Computed values

Crystal  Space group  Case  experimental value  Functional  Result
Zn4HfN4  P2/c  -  -  DFT (r2SCAN)  crystal density 7.61 g/cm³; ΔE vs. competing phases 142 meV atom⁻¹; E<sub>coh</sub> per atom 3.89 eV atom⁻¹
triclinic IrN<sub>2</sub>O<sub>7</sub>  No. 1  -  -  r2SCAN+rVV10  crystal density 4.52 g/cm³; ΔE vs. competing phases 28 meV atom⁻¹; E<sub>coh</sub> per atom 4.13 eV atom⁻¹; DOS at E<sub>F</sub> 0.17 per eV per atom
rhombohedral W<sub>2</sub>Ti<sub>2</sub>C<sub>3</sub>  No. 166  -  -  DFT (r2SCAN)  crystal density 10.73 g/cm³; ΔE vs. competing phases -4 meV atom⁻¹; E<sub>coh</sub> per atom 7.52 eV atom⁻¹; DOS at E<sub>F</sub> 0.26 per eV per atom
monoclinic Ti<sub>2</sub>GeO<sub>3</sub>  No. 5  -  -  r2SCAN+U  crystal density 4.45 g/cm³; ΔE vs. competing phases 148 meV atom⁻¹
monoclinic NbAuSe<sub>4</sub>  No. 12  -  -  r2SCAN+rVV10  crystal density 7.71 g/cm³; ΔE vs. competing phases 123 meV atom⁻¹; E<sub>coh</sub> per atom 4.01 eV atom⁻¹; DOS at E<sub>F</sub> 0.54 per eV per atom
AuCr2SbO4  P21/c  -  -  r2SCAN+U+rVV10  crystal density 7.90 g/cm³; ΔE vs. competing phases 51 meV atom⁻¹; DOS at E<sub>F</sub> 0.09 per eV per atom
tetragonal Pt<sub>4</sub>CoLi<sub>3</sub>  No. 139  -  -  DFT (r2SCAN)  crystal density 13.50 g/cm³; ΔE vs. competing phases 70 meV atom⁻¹; E<sub>coh</sub> per atom 4.49 eV atom⁻¹; DOS at E<sub>F</sub> 0.32 per eV per atom
Ag3F8  P21/c  -  -  r2SCAN+rVV10  crystal density 5.54 g/cm³; ΔE vs. competing phases -11 meV atom⁻¹; E<sub>coh</sub> per atom 2.73 eV atom⁻¹
tetragonal MnFeO<sub>5</sub>P  No. 91  -  -  r2SCAN+U  crystal density 4.00 g/cm³
monoclinic MoZn<sub>2</sub>SiN<sub>4</sub>  No. 6  -  -  DFT (r2SCAN)  crystal density 6.15 g/cm³; ΔE vs. competing phases 145 meV atom⁻¹; E<sub>coh</sub> per atom 4.61 eV atom⁻¹; DOS at E<sub>F</sub> 0.05 per eV per atom
C3Sb4  P-1  -  -  r2SCAN+rVV10  crystal density 5.56 g/cm³; ΔE vs. competing phases 27 meV atom⁻¹; E<sub>coh</sub> per atom 4.87 eV atom⁻¹; DOS at E<sub>F</sub> 0.05 per eV per atom
LiTl2CuSiTe4  Cm  -  -  r2SCAN+rVV10  crystal density 6.71 g/cm³; ΔE vs. competing phases 15 meV atom⁻¹; E<sub>coh</sub> per atom 3.17 eV atom⁻¹
monoclinic PdGeS<sub>3</sub>  No. 12  spin-unpolarized  PdGeS3 (monoclinic): density = 4.298 g/cm³ (X-ray density)  r2SCAN+rVV10  crystal density 4.27 g/cm³; E<sub>coh</sub> per atom 3.98 eV atom⁻¹
hexagonal SnCu<sub>6</sub>Ni  No. 194  -  -  DFT (r2SCAN)  crystal density 9.22 g/cm³; ΔE vs. competing phases 144 meV atom⁻¹; E<sub>coh</sub> per atom 3.82 eV atom⁻¹; DOS at E<sub>F</sub> 0.35 per eV per atom
monoclinic TiFeO<sub>3</sub>F  No. 4  -  TiFeO3F (rutile, P42/mnm): density = 4.39 g/cm³ (X-ray density, X-ray cell)  r2SCAN+U  crystal density 4.37 g/cm³; ΔE vs. competing phases 16 meV atom⁻¹
triclinic TiHfSbTe<sub>6</sub>  No. 2  spin-unpolarized  -  r2SCAN+rVV10  crystal density 6.74 g/cm³; E<sub>coh</sub> per atom 3.87 eV atom⁻¹; DOS at E<sub>F</sub> 0.242 per eV per atom
tetragonal CuCo<sub>3</sub>La<sub>2</sub>Ge<sub>4</sub>  No. 115  -  -  DFT (r2SCAN)  crystal density 7.63 g/cm³; ΔE vs. competing phases 11 meV atom⁻¹; E<sub>coh</sub> per atom 4.69 eV atom⁻¹; DOS at E<sub>F</sub> 0.49 per eV per atom
tetragonal AlCuYP  No. 129  -  -  r2SCAN+rVV10  crystal density 4.83 g/cm³; ΔE vs. competing phases 61 meV atom⁻¹; E<sub>coh</sub> per atom 4.94 eV atom⁻¹; DOS at E<sub>F</sub> 0.18 per eV per atom
monoclinic MgAl<sub>2</sub>O<sub>4</sub> (magnesium aluminum oxide)  No. 7  -  MgAl2O4 (Fd-3m): cohesive energy = 6.101 eV per atom; MgAl2O4 (spinel, Fd-3m): density = 3.6 g/cm³ (298 K)  DFT (r2SCAN)  crystal density 2.76 g/cm³; E<sub>coh</sub> per atom 6.03 eV atom⁻¹
Ba2As  I41/amd  -  -  DFT (r2SCAN)  crystal density 3.79 g/cm³; E<sub>coh</sub> per atom 3.38 eV atom⁻¹; DOS at E<sub>F</sub> 0.302 per eV per atom
ScRh3O6  Pc  -  -  DFT (r2SCAN)  crystal density 7.17 g/cm³; ΔE vs. competing phases 39 meV atom⁻¹; E<sub>coh</sub> per atom 5.33 eV atom⁻¹
YIn3O6  R-3  -  -  DFT (r2SCAN)  crystal density 6.67 g/cm³; ΔE vs. competing phases 40 meV atom⁻¹; E<sub>coh</sub> per atom 5.15 eV atom⁻¹
MnNH·NH3  P21/c  -  -  r2SCAN+rVV10  crystal density 2.33 g/cm³; ΔE vs. competing phases 48 meV atom⁻¹; E<sub>coh</sub> per atom 3.58 eV atom⁻¹
monoclinic AlInSe<sub>2</sub>S  No. 9  -  -  r2SCAN+rVV10  crystal density 4.27 g/cm³; E<sub>coh</sub> per atom 3.85 eV atom⁻¹